1. Ru(0001), with a full layer of H in fcc hollows, surface Ru atom (bonded to 3 H and 9 Ru, and to C of the adsorbate; level with the adsorbate-free surface's top heavy atom) beside intact adsorbed C2H2, coverage 0.99 per nm²: r²SCAN on r²SCAN+rVV10 geometries (remark: at best metastable, as a reacted form is lower; a bond of the surface opens) net Bader charge of the ruthenium atom in the ground state 0.17 e, Bader charge on Ru in the core-hole state, including the charge of the hole -0.14 e